Calculated properties

formula	symmetry	functional	result
hexagonal CePdAs	P6₃/mmc	r2SCAN	5d orbital population per Ce atom (occupied states) 1.9; barycentre of the filled part of the Ce 5d band referenced to the Fermi energy -3.29 eV; 4f orbital population per Ce atom (occupied states) 1.2; barycentre of the filled part of the Ce 4f band referenced to the Fermi energy -0.63 eV; 4d orbital population per Pd atom (occupied states) 9.3; barycentre of the filled part of the Pd 4d band referenced to the Fermi energy -3.71 eV
Cu9Ta16O48	Fmmm	r²SCAN+U	3d orbital population per Cu atom (occupied states) 9.3; barycentre of the filled part of the Cu 3d band referenced to the Fermi energy -4.47 eV; 5d orbital population per Ta atom (occupied states) 2.3; barycentre of the filled part of the Ta 5d band referenced to the Fermi energy -5.98 eV; 2p orbital population per O atom (occupied states) 4.9; barycentre of the filled part of the O 2p band referenced to the Fermi energy -4.72 eV
Hf4GeAs3	P-3m1	r2SCAN	5d orbital population per Hf atom (occupied states) 3.0; barycentre of the filled part of the Hf 5d band referenced to the Fermi energy -3.18 eV; 4s orbital population per Ge atom (occupied states) 1.3; barycentre of the filled part of the Ge 4s band referenced to the Fermi energy -9.26 eV; 4p orbital population per Ge atom (occupied states) 3.1; barycentre of the filled part of the Ge 4p band referenced to the Fermi energy -2.93 eV
monoclinic Ca₅Ag₅Zn₂	C2/m	r2SCAN	4d orbital population per Ag atom (occupied states) 9.9; barycentre of the filled part of the Ag 4d band referenced to the Fermi energy -5.10 eV; 3d orbital population per Zn atom (occupied states) 10; barycentre of the filled part of the Zn 3d band referenced to the Fermi energy -7.64 eV
tetragonal LaMgCuSi₂	I4̄m2	r2SCAN	3p orbital population per Si atom (occupied states) 3.4; barycentre of the filled part of the Si 3p band referenced to the Fermi energy -3.15 eV
YPdGe3	Cmmm	r2SCAN	4p orbital population per Ge atom (occupied states) 2.8; barycentre of the filled part of the Ge 4p band referenced to the Fermi energy -3.67 eV
Mg11Ir4In9	Cmmm	r2SCAN	5d orbital population per Ir atom (occupied states) 8.6; barycentre of the filled part of the Ir 5d band referenced to the Fermi energy -2.34 eV; 5s orbital population per In atom (occupied states) 1.4; barycentre of the filled part of the In 5s band referenced to the Fermi energy -5.73 eV; 5p orbital population per In atom (occupied states) 2.7; barycentre of the filled part of the In 5p band referenced to the Fermi energy -3.21 eV
orthorhombic MgRuGa₂	Cmcm	r2SCAN	4d orbital population per Ru atom (occupied states) 7.7; barycentre of the filled part of the Ru 4d band referenced to the Fermi energy -1.97 eV; 4s orbital population per Ga atom (occupied states) 1.2; barycentre of the filled part of the Ga 4s band referenced to the Fermi energy -6.23 eV; 4p orbital population per Ga atom (occupied states) 2.3; barycentre of the filled part of the Ga 4p band referenced to the Fermi energy -3.28 eV